Simulation summary

Boltzmann equation in PET-MAD, on a structure that the potential relaxed and DFT didn't run on CuInGe2N4 [I-4], temperature: 300, grain: 20 (remark: without scattering by electrons; metallic, and in good metals electrons carry most of the heat; the lattice part leaves out scattering by electrons, so may be too high) finished: mean phonon thermal conductivity κph at 300 K from the Peierls-Boltzmann equation with a learned interatomic potential = 11.57 W/mK, lattice contribution to the thermal conductivity at 300 K, maximum over all directions (Boltzmann transport, machine-learnt potential) = 12.98 W/mK, lowest directional lattice thermal conductivity at 300 K from the Boltzmann transport equation with a machine-learning interatomic potential = 10.86 W/mK, κph anisotropy ratio (max/min, 300 K, MLFF + BTE) = 1.20, direction-averaged LTC in the isotopically pure limit at 300 K (MLP-based phonon BTE) = 11.71 W/mK, lattice thermal conductivity κa at 300 K (Boltzmann transport, ML potential) = 10.86 W/mK